{"formula": "Cu6Ge5O18C", "sg": "P-1", "xc": "r2SCAN+U", "bulk modulus [GPa]": 74}
{"formula": "RhBiBa2O5", "sg": "Ima2", "xc": "r2SCAN+rVV10", "energy of formation [eV/atom]": -2.0}
{"formula": "Al7Ga6MoSb6As7O", "sg": "P1", "xc": "r2SCANh", "volume [Å³/atom]": 25}
{"formula": "CdSiN2", "sg": "Pna21", "case": "B_Si center", "xc": "derived from HSE06, and from the study of a defect (r2SCAN, against HSE06's band edges)", "distance of the dopant's acceptor level from the nearer band edge [eV]": 0.85}
{"formula": "Cs2O", "sg": "P-3m1", "xc": "optB86b-vdW", "energy of formation [eV/atom]": -1.2, "measured": "Cs2O (R-3m): formation enthalpy = -82.7 kcal/mol (298 K)"}
{"formula": "Re2TiNi2TeO14", "sg": "R3", "xc": "r2SCAN+U+rVV10", "volume [Å³/atom]": 13}
{"formula": "TaCa2O4F", "sg": "Pnma", "xc": "HSE", "net moment [μB/atom]": 0.0}
{"formula": "In2SbSe2", "sg": "P-3m1", "xc": "r2SCAN+rVV10", "bulk modulus [GPa]": 26}